DFT results

When bis(ethylcyclopentadienyl)ruthenium adsorbed on a full inhibitor layer of pentanenitrile (bound by BuCN → C5H8N* + ½ H2; 2.8 per nm²) on pristine TiN(100) (slab cell with a surface area of 1.78 nm²) is calculated with rev-vdW-DF2//r2SCAN+rVV10 (remark: not checked against measurements), the E_ads of the molecule (negative = bound) is -0.77 eV.
When Mo(CO)6 adsorbed on chlorinated m-HfO2(-111) (2.3 terminal Cl/nm², 6.9 bridging Cl/nm²) (slab cell with a surface area of 1.31 nm²) is calculated with HSE06-D3(BJ)//r2SCAN+rVV10 (remark: not checked against measurements; includes the strain of a crowded layer), the E_ads of the molecule (negative = bound) is -0.61 eV.
When bis(acetylacetonato)dicarbonylruthenium adsorbed on a full inhibitor layer of acetic acid (bound by AcOH + OH* → C2H3O2* + H2O; 0.7 per nm²) on methylated amorphous SiO2 as a model for SiOCH, with 2.8 Si–CH3 nm⁻² and 1.4 OH nm⁻² (slab cell with a surface area of 1.45 nm²) is calculated with HSE06-D3(BJ)//r2SCAN+rVV10 (remark: not checked against measurements; crowded by its periodic images; one patch of a glass that a learned potential made; the slab may have a lower form), the E_ads of the molecule (negative = bound) is -1.07 eV.
When Mo(CO)6 adsorbed on a full inhibitor layer of aniline (bound by aniline → C6H6N* + ½ H2; 2.7 per nm²) on bare W(110) (1.48 nm² cell) is calculated with optB88-vdW//r2SCAN+rVV10 (remark: not checked against measurements), the E_ads of the molecule (negative = bound) is -0.71 eV.
When HfCl4 adsorbed on a full inhibitor layer of FC6H4NH2 (bound by FC6H4NH2 → C6H5NF* + ½ H2; 5.4 per nm²), less one molecule per cell, on bare Cu(111) slab (slab cell with a surface area of 1.48 nm²) is calculated with r2SCAN+rVV10 (remark: not checked against measurements), the E_ads of the molecule (negative = bound) is -0.48 eV.
We ran r2SCAN+rVV10 on H2 adsorbed on Si(100)-(2×1), with one H on each dimer atom, carrying the product of Si-H* + Ru(tmm)(CO)3 → Si-Ru(CO)3(tmm·H)* (1.18 nm² cell) (remark: not checked against measurements; the precursor's own reaction is doubtful) and found that its E_ads of the molecule (negative = bound) is -0.04 eV.
We ran rev-vdW-DF2//r2SCAN+rVV10 on tricarbonyl(2,3-dimethylbutadiene)ruthenium adsorbed on (0001) surface of ruthenium with all fcc hollow sites occupied by hydrogen atoms (slab cell with a surface area of 1.01 nm²) (remark: not checked against measurements) and found that its E_ads of the molecule (negative = bound) is -0.55 eV.
We ran r2SCAN+rVV10 on tricarbonyl(trimethylenemethane)ruthenium adsorbed on a full inhibitor layer of pinacolborane (bound by HBpin + H* → BC6H12O2* + H2; 1.7 per nm²), less one molecule per cell, on a-Si3N4 with 4.3 NH2/nm² and 4.3 NH/nm² (slab cell with a surface area of 1.16 nm²) (remark: not checked against measurements; one patch of a glass that a learned potential made; the slab has a lower form) and found that its E_ads of the molecule (negative = bound) is -0.79 eV.